First-principles data

compound, case, functional, remark, "In segregation energy from the middle of the slab, negative values favourable [eV per In]"
a free-standing (10-10) film of 6 cation layers cut from wurtzite (P63mc) GaN, "2×1 cell, bare, doped with 1 In for Ga per 33 Å² cell, dopants in the outermost cation layer", r2SCAN on r2SCAN+rVV10 geometries, the same calculation in r2SCAN+rVV10 missed its lab check, -0.246
"a free-standing (0001) film of 7 cation layers cut from α (corundum, R-3c) Al2O3", "indexed on a 4.8 × 4.8 × 13.0 Å cell, 2×2 cell, bare, doped with 1 In for Al per 78 Å² cell, dopants in the outermost cation layer", one-shot HSE06 on r2SCAN+rVV10 orbitals and geometries, the same calculation in r2SCAN+rVV10 missed its lab check, -0.679
a free-standing (0001) film of 7 cation layers cut from wurtzite (P63mc) ZnO, "2×2 cell, with 2 × (OH⁻ added on the positive face and H⁺ added on the negative face), doped with 1 In for Zn and 1 N for O per 36 Å² cell, dopants in the outermost cation layer at the polarization's positive face", r2SCAN+rVV10, this method missed its lab check, -1.064
"t-HfO2 (101) slab in vacuum (P42/nmc, 6 cation layers)", "indices referred to a 3.6 × 3.6 × 5.2 Å cell, clean surfaces, 2 In substituting for Hf and 1 O vacancy per 45 Å² surface cell, dopants in the second cation layer from the surface", r2SCAN+rVV10, this method missed its lab check; the doped film is only metastable; the doped film is only metastable with the dopants in the middle; includes a rearrangement of a face with the dopants in the middle, -0.401